Calculated properties

Fe5La2C4 in Fmmm, orthorhombic / r2SCAN meta-GGA / maximum ρλ over the transport axes: 20.3 ×10⁻¹⁶ Ω m² / current spin polarisation P: 2 %
SnCoY in P-62m, hexagonal / r2SCAN meta-GGA / maximum ρλ over the transport axes: 48.8 ×10⁻¹⁶ Ω m²
Rh3Ru2FeTi2B2 in Pbam, orthorhombic / r2SCAN meta-GGA / maximum ρλ over the transport axes: 63.7 ×10⁻¹⁶ Ω m² / current spin polarisation P: 14 %
CaRh2Ge2 in P4/nmm / r2SCAN meta-GGA / maximum ρλ over the transport axes: 51.6 ×10⁻¹⁶ Ω m²